First-principles data

crystal; system; theory; remark; length of the shortest adsorbate-to-surface Sn-N bond [Å]; length of the shortest adsorbate-to-surface N-Si bond [Å]; shortest donor-H-to-acceptor distance in N-H···N hydrogen bonds from the surface [Å]; maximum change in Sn–N bond length upon adsorption [Å]; maximum change in C–N bond length upon adsorption [Å]; maximum change in C–H bond length upon adsorption [Å]
Sn(NMe2)4 adsorbed on amorphous Si3N4 with 4.3 NH2 and 4.3 NH per nm²; molecularly adsorbed at 0.86 per nm²; r2SCAN+rVV10; "partly dissociated, with a bond stretched by over 18%; one small patch, and a learned potential made the glass; the surface is metastable, as it has a lower form; a bond of the surface opens"; 2.25; 1.83; 2.37; 0.367; 0.029; -0.013